Computed values

crystal	space group	system	method	remark	d_min(Zr–Zr) [angstrom]	minimum interatomic distance r_min for Zr-Al pairs [angstrom]	d_min(Al–Al) [angstrom]
ZrAl₃	I4/mmm	antisite mixing between the sublattices, D023 structure, long-range order parameter 0.49, where 1 is ordered and 0 random	PBEsol	a cell changed shape, which a film might not allow	2.84	2.68	2.58